First-principles data

[rev-vdW-DF2] *MoCl5 → *MoCl4 + *Cl on NH*-precovered Mo(321), 10.8 NH* nm⁻², simulation cell of 1.11 nm² in the surface plane (remark: the saddle has no imaginary mode on a rigid slab; the layer rearranges into a higher form than its reference, and a lower one may exist): Mo-Cl bond length in the transition state (breaking bond) = 3.04 Å, total net Bader charge of the adsorbed species in the TS geometry = -1.77 e, change in forward activation energy on including zero-point energy = -0.01 eV